compound; symmetry; case; method; remark; result
AgHg2TlS4; I-42m; Bi substituting for Hg, 25% Bi; r2SCAN; -; "cell length a 5.982 Å; unit cell dimension c 12.13 Å; ⟨d⟩ from the doped site to its 4 NNs 2.720 Å; change in cell volume per atom 4.870 %"
Bi2Ge3O9; P63/m; Be substituting for Bi, 1 in 4; r2SCAN; -; "cell length a 6.943 Å; unit cell dimension c 9.997 Å; ⟨d⟩ from the doped site to its 3 NNs 1.556 Å; change in cell volume per atom -0.592 %"
MgCoPd6; P4/mmm; Pt substituting for Pd (next to 4 Mg and 8 Pd), 1 in 24; PBEsol; -; "cell length a 3.848 Å; unit cell dimension c 7.729 Å; ⟨d⟩ from the doped site to its 12 NNs 2.759 Å; change in cell volume per atom 0.012 %"
AlCdAsSe; No. 160; -; r2SCAN; -; "cell length a 4.120 Å; unit cell dimension c 20.74 Å"
SnLa3Sb2; No. 71; -; r2SCAN; -; "cell length a 4.571 Å; cell length b 6.556 Å; unit cell dimension c 14.18 Å; D_calc 6.090 g/cm3; mean nearest-neighbour (NN) spacing 3.260 Å; shortest nearest-neighbor distance 3.251 Å"
Th3As4; No. 220; Bi substituting for As, x_Bi = 12.5%; HSE06; -; "cell length a 8.950 Å; ⟨d⟩ from the doped site to its 9 NNs 3.243 Å; change in cell volume per atom 3.295 %"
Ba4BiSe2; I41/amd; I substituting for Se, 1 in 8; r2SCAN; -; "cell length a 10.74 Å; unit cell dimension c 10.46 Å; ⟨d⟩ from the doped site to its 6 NNs 3.510 Å; change in cell volume per atom 1.256 %"
D019 GaMn3; No. 194; Co substituting for Ga, 1-in-6 replacement; r2SCAN; not the ground state; "cell length a 5.494 Å; unit cell dimension c 4.438 Å; ⟨d⟩ from the doped site to its 12 NNs 2.695 Å; change in cell volume per atom 0.602 %"
Li2BiSbTe4; P2/m; Sn substituting for Sb, 1 in 4; r2SCAN; -; "cell length a 7.532 Å; cell length b 4.363 Å; unit cell dimension c 7.542 Å; ⟨d⟩ from the doped site to its 6 NNs 3.112 Å; change in cell volume per atom -0.399 %"
MnNiGe; Cmcm; -; PBEsol; -; "cell length a 4.008 Å; cell length b 6.940 Å; unit cell dimension c 5.162 Å; D_calc 8.615 g/cm3; mean nearest-neighbour (NN) spacing 2.403 Å; average bond length from Ni to its 11 closest atoms 2.545 Å"
fluorite-type In2Au; -; Gd substituting for In, 1-in-16 replacement; PBEsol; -; "cell length a 6.567 Å; ⟨d⟩ from the doped site to its 4 NNs 2.881 Å; change in cell volume per atom 1.322 %"
AuAg; Pmma; -; r2SCAN; -; "cell length a 4.825 Å; cell length b 2.854 Å; unit cell dimension c 5.060 Å; D_calc 14.53 g/cm3; mean nearest-neighbour (NN) spacing 2.854 Å; shortest nearest-neighbor distance 2.854 Å"